Crystal & Case & Method & Mean length of the C atom's bonds to the host (in the ninth atomic layer) [Å] \\
\hline
clean Si(001)-2×1, with its top layer of As & neutral C atom on Si's site, 2.36 nm² cell & r²SCAN+rVV10 & 2.01 \\